Simulation summary

We ran r2SCAN+rVV10 on SrO-terminated tetragonal SrTiO3(001), initially clean, with 14.9 HF nm⁻² adsorbed (in-plane supercell area: 1.21 nm2) (remark: a rebuilt layer, which a real surface needn't reach; from a provisional projection) and found that its mean Sr–O back-bond ICOHP on the unmodified surface (bonds that stay intact, surface Sr later lifted and bonded to 6 added F) is -0.68 eV and its mean ICOHP of unbroken Sr–O backbonds after surface modification (lifted surface Sr bound to 6 added F) is -0.55 eV.

When a single titanium adatom at the B-type step edge, with its triangular microfacet, on silver (111) is calculated with transition-state theory on PBEsol with r2SCAN+rVV10's prefactor (remark: the same calculation in r2SCAN+rVV10 missed its lab check on barriers; the adatom is metastable, as it's lower once it enters or rearranges the surface), the step-down hop rate per path at 25 °C is 2.0 s⁻¹, the step-down hop rate per path at 100 °C is 520 s⁻¹, the step-down hop rate per path at 250 °C is 290000 s⁻¹ and the step-down hop rate per path at 400 °C is 9.6e+06 s⁻¹.

We ran DD-PBE0 on r2SCAN geometries on an extra Ru atom in amorphous ZrSiO4 (charge 0, mean over cells) (remark: not checked against measurements; a learned potential made the glass; an electronic state is unsure) and found that its migration barrier over 10 Å from the lowest-energy site is 2.02 eV.

When a Zn atom (bonded to 4 O; to 5 O without the defect; 2.95 Å from the defect) at an O vacancy holding one H (charge -1; as H on metal; the missing O was bonded to 2 In and 1 Zn; nearest metals In at 1.7 Å, Zn at 1.8 Å, In at 2.6 Å, Zn at 2.8 Å and In at 3.0 Å) in amorphous ternary oxide containing indium and zinc in a mole ratio of 1 to 5 is calculated with r²SCAN (remark: such values missed their lab check; a learned potential made the glass; it may ionize in a larger cell; metals trap two of the electrons, and in HSE06 such forms are almost never as stable as charge +1), the ⁶⁷Zn quadrupole coupling C_Q (eQV_zz/h) is 17.9 MHz and the electric field gradient asymmetry parameter is 0.64.

We ran r2SCAN+rVV10 on rescaled rev-vdW-DF2 geometries on a single Ni_Si substitution in the top atomic plane of the Si-terminated (021) surface of C49-TiSi2 (setting a < c < b, Ni not retained on the lattice site) (remark: the same calculation in rev-vdW-DF2 missed its lab check on pure metals; the real surface would probably be partly covered by its own adatoms) and found that its substitutional defect formation energy E_f (μ_Ni from ferromagnetic bulk Ni, μ_Si from bulk Si) is 0.68 eV.

We ran r2SCAN with HSE06 band edges on Pt substituting for Dy in Dy2O3 (Ia-3, no. 206) (Wyckoff 24d, CN = 6 (O), d_avg = 2.28 Å) (remark: spin-orbit coupling matters here, and is left out; less sure for a partly filled d or f shell; the host's gap may be too narrow) and found that its (2+/+) double donor level above the valence band is 1.20 eV, its (2+/+) double donor level below the conduction band is 4.25 eV, its (-/3-) transition level above the valence band is 3.78 eV and its (-/3-) transition level below the conduction band is 1.67 eV.

When Sn on Hf's site next to Zr on Hf's site in monoclinic HfO2 (P21/c) (charge 0, atom: Zr with 7 O at 2.05 to 2.27 Å, part of the defect) is calculated with r²SCAN, the Zr Bader charge q (ground state) is 2.66 e.

When H_i in the interfacial region of HfO2 on Ge(001) (0.5 Å into the Ge from interface 2, the lower (001) face of Ge against HfO2, bonded to 1 O at charge +1, bonded to 1 O at charge -1) is calculated with HISS (remark: one site in one model; shallow levels aren't counted; its depth differs with its charge), the q for all E_F within the Ge band gap is 1 e.